Simulation summary

We ran HSE06 on r2SCAN geometries on a Ga atom (bonded to 4 O; 2.23 Å from the defect) at interstitial H (charge -1; as H on metal; nearest metals Zn at 1.7 Å, Zn at 1.7 Å, Ga at 2.2 Å, In at 2.8 Å and In at 3.0 Å) in amorphous form of InGaZnO<sub>4</sub> (remark: such values missed their lab check; a learned potential made the glass; usually not the lowest form at this charge) and found that its NQCC C_Q for Ga-71 is -13.6 MHz.